Computed values

crystal	symmetry	system	theory	calculated band-gap energy [eV]
trigonal Zr3SSe5	P3m1	+2% biaxial strain in the (0001) plane	mTASK	1.36